First-principles data

DFT-r2SCAN gives Ti substituting for Ru at the Σ3 (112)[1$\bar{1}$0] symmetric tilt grain boundary in CsCl-type RuAl (solute coverage of 2.29 nm⁻²) (remark: the solute changed the boundary's structure) a shortest Ti-Ru distance of 2.38 Å, a shortest Ti-Al distance of 2.64 Å, a Bader charge of the Ti solute of 1.29 e and an expansion normal to the boundary, relative to the clean one of 0.03 Å.